Task: estimate the HSE result for ordered MnSe1.5S0.5 in #6.
Answer: computed layer band gap 0.06 eV

Q: What does HSE give for Bi2Ge2Te5 in #164?
A: The computed layer band gap is 1.25 eV.

Task: estimate the HSE result for CaHAsO4·2H2O in #9.
Answer: computed layer band gap 6.18 eV

Task: estimate the r2SCAN+rVV10 result for Hf2SbTe2 in #166.
Answer: computed layer band gap 0.00 eV

Q: What does r2SCAN+rVV10 give for Al2S3 in Cmc21?
A: The computed layer band gap is 3.61 eV and the computed layer least direct gap is 3.74 eV.

Task: estimate the r2SCAN+rVV10 result for RbTl2F3 in Pmc21.
Answer: computed layer band gap 3.63 eV, computed layer least direct gap 3.83 eV and computed layer band gap with spin-orbit coupling 3.44 eV

Q: What does HSE give for C6H5Cl3KNO5Ru in #2?
A: The computed layer band gap is 3.32 eV.

Q: What does HSE give for AsTeSe in #12?
A: The computed layer band gap is 1.39 eV.

Task: estimate the HSE result for chromium silicon tritelluride (CrSiTe3) in #148.
Answer: computed layer band gap 1.09 eV

Q: What does r2SCAN+rVV10 give for ordered W0.5Mo0.5S2 in #38?
A: The computed layer band gap is 1.84 eV, the computed layer least direct gap is 1.85 eV and the computed layer band gap with spin-orbit coupling is 1.70 eV.

Q: What does r2SCAN+rVV10 give for ZnBrF in P21/c?
A: The computed layer band gap is 4.65 eV and the computed layer least direct gap is 4.66 eV.

Q: What does HSE give for germanium(II) selenide (GeSe) in #186?
A: The computed layer band gap is 3.03 eV.

Task: estimate the HSE result for AgAu2PS4 in #23.
Answer: computed layer band gap 2.90 eV

Q: What does r2SCAN+rVV10 give for Ba2RhSn in R3m?
A: The computed layer band gap is 0.00 eV.

Task: estimate the HSE result for arsenic dioxide (AsO2) in #62.
Answer: computed layer band gap 5.69 eV

Task: estimate the HSE result for BiIBr4 in #15.
Answer: computed layer band gap 2.94 eV

Q: What does HSE give for GaGeTe in R-3m?
A: The computed layer band gap is 1.66 eV.

Task: estimate the HSE result for Pd3PtTe8 in #12.
Answer: computed layer band gap 0.46 eV

Task: estimate the r2SCAN+rVV10 result for SnSbSe3 in #11.
Answer: computed layer band gap 0.00 eV

Task: estimate the HSE result for SmHIBr in R3m (remark: 4f levels left out).
Answer: computed layer band gap 4.42 eV

Q: What does r2SCAN+rVV10 give for GaSe in P63mc?
A: The computed layer band gap is 2.55 eV and the computed layer least direct gap is 2.64 eV.

Task: estimate the HSE result for TaAsO4 in C2/m.
Answer: computed layer band gap 5.01 eV

Q: What does HSE give for NaBr·2H2O in #14?
A: The computed layer band gap is 5.10 eV.

Task: estimate the r2SCAN+rVV10 result for CoCrS2 in #115.
Answer: computed layer band gap 0.00 eV and computed layer gap of one spin 1.56 eV

Task: estimate the r2SCAN+rVV10 result for SbAs2 in #12.
Answer: computed layer band gap 0.84 eV and computed layer band gap with spin-orbit coupling 0.79 eV

Task: estimate the HSE result for BaNiCl5 in #71.
Answer: computed layer band gap 1.50 eV

Q: What does HSE give for Bi2WO4(TeO3)2 in #15?
A: The computed layer band gap is 4.20 eV.

Task: estimate the HSE result for RbTaOBr4 in C2.
Answer: computed layer band gap 3.32 eV

Q: What does r2SCAN+rVV10 give for SrCa3Ni2 in C2/m?
A: The computed layer band gap is 0.00 eV.

Task: estimate the HSE result for SnS in P4/nmm.
Answer: computed layer band gap 2.08 eV

Task: estimate the HSE result for SnP2S6 in R3.
Answer: computed layer band gap 2.34 eV

Task: estimate the HSE result for Mo3SeCl7 in #156.
Answer: computed layer band gap 2.57 eV